| Crystal | Space group | System | Method | Remark | Mean in-plane stress, positive in tension [GPa] |
|---|---|---|---|---|---|
| NiCu5 | C2/m | +2% biaxial strain in the (001) plane | DFT-PBEsol | doubtful | 6.194 |
| CsSnI2Br | P4/mmm, no. 123 | ε_biax = +1.6% in the (001) plane | DFT (LDA) | - | 0.846 |